Calculated properties

1. Cu₃Pd₄Fe₂ (C2/m): r2SCAN mean Bader charge (Fe) 0.73 e, mean Bader charge (Pd) -0.44 e, mean Bader charge (Cu) 0.09 e